Calculated properties

Rb2U3WO12 (C2/m) by r²SCAN+U => number of 4p electrons per rubidium atom in filled states 6.0, VBM-referenced center of mass of the occupied Rb 4p partial DOS -10.53 eV, number of 6d electrons per uranium atom in filled states 1.6, VBM-referenced center of mass of the occupied U 6d partial DOS -3.97 eV, number of 5f electrons per uranium atom in filled states 2.5, VBM-referenced center of mass of the occupied U 5f partial DOS -1.97 eV
PrLuO3 perovskite by r²SCAN => elastic tensor component C11 289 GPa, elastic tensor component C12 109 GPa, elastic tensor component C13 121 GPa, elastic tensor component C22 216 GPa, elastic tensor component C23 104 GPa, elastic tensor component C33 264 GPa
Pu2NCl3 (Iba2) by r²SCAN+U => energy above the ground-state hull 0.0 meV per atom, density ρ 7.14 g/cm3
HfTiN2 (I41/amd) by r²SCAN => number of 5d electrons per hafnium atom in filled states 2.3, occupied Hf 5d band center relative to the Fermi level -5.12 eV, number of 3d electrons per titanium atom in filled states 2.5, occupied Ti 3d band center relative to the Fermi level -3.53 eV, number of 2p electrons per nitrogen atom in filled states 4.2, occupied N 2p band center relative to the Fermi level -5.64 eV
C10H10Br2N2O3 (P-1) by r²SCAN+rVV10 => elastic tensor component C44 5.8 GPa, elastic tensor component C55 8.8 GPa, elastic tensor component C66 4.3 GPa, elastic tensor component C14 -4.0 GPa, elastic tensor component C15 -9.2 GPa, elastic tensor component C16 0.0 GPa
RbMn3O6 (C2/m) by HSE => calculated E_g 2.6 eV
Hf6FeGa2 (P-62m) by r²SCAN => formation energy from the elements -0.3 eV atom⁻¹
Pd2AuSn4 (R-3m) by r²SCAN => volume-specific absorption cross-section σ_abs/V of a small sphere in H₂O (400–700 nm) 12 μm²/μm³, volume-specific absorption cross-section σ_abs/V of a small sphere in H₂O (700–1350 nm) 4.0 μm²/μm³